crystal; space group; theory; result
Sr2Cr3O8; P-1; r2SCAN+U shifted to the HSE06 gap; "long-wavelength index of refraction 2.26; optical dielectric constant 5.10; refractive index n (λ = 589 nm) 2.66; long-wavelength birefringence 0.434; birefringence at a wavelength of 589 nm 1.056; threshold energy for direct absorption of 1 per micrometer 2.13 eV"
ordered Na1.5Li0.5NpN3; C2/m, #12; r2SCAN shifted to the HSE06 gap+SOC; "long-wavelength index of refraction 2.70; optical dielectric constant 7.28; refractive index n (λ = 589 nm) 3.05; long-wavelength birefringence 0.804; birefringence at a wavelength of 589 nm 1.339; threshold energy for direct absorption of 1 per micrometer 1.88 eV"
ordered Hg0.5Zn0.5Te; I-42d, #122; r2SCAN+rVV10 shifted to the HSE06 gap; "long-wavelength index of refraction 3.07; optical dielectric constant 9.42; refractive index n (λ = 589 nm) 3.50; long-wavelength birefringence 0.050; birefringence at a wavelength of 589 nm 0.079; threshold energy for direct absorption of 1 per micrometer 1.11 eV"
AlKS4; P-1, #2; r2SCAN+rVV10 shifted to the HSE06 gap; "long-wavelength index of refraction 2.05; optical dielectric constant 4.22; refractive index n (λ = 589 nm) 2.14; long-wavelength birefringence 0.351; birefringence at a wavelength of 589 nm 0.419; V-number 16"